Simulation summary

Calculations on the reaction HCHO* → HCO* + H* on Ir(111) precovered with 7.8 CO per nm² (1.03 nm² cell) with rev-vdW-DF2 (remark: the layer rearranges into a higher form than its reference, and a lower one may exist; the saddle is mainly another motion than the bond's breaking) yield a C-H distance in the transition state (breaking bond) of 1.17 Å, a magnitude of the transition state's imaginary frequency (rigid slab) of 154 cm-1, a net Bader charge on the adsorbate in the transition state of -0.39 e and a zero-point correction to the forward barrier of -0.06 eV. With rev-vdW-DF2, we obtain for the elementary step CH3CH2I(ad) → CH3CHI(ad) + H(ad) on acac-modified Ru(0001) (ligand density 2.5 nm⁻²) (1.59 nm² cell, acac: acetylacetonate) (remark: the barrier may be too high, as the path starts above the reactants' lowest state) a C-H distance in the transition state (breaking bond) of 1.44 Å, a magnitude of the transition state's imaginary frequency (rigid slab) of 760 cm-1, a net Bader charge on the adsorbate in the transition state of -0.08 e and a zero-point correction to the forward barrier of -0.14 eV.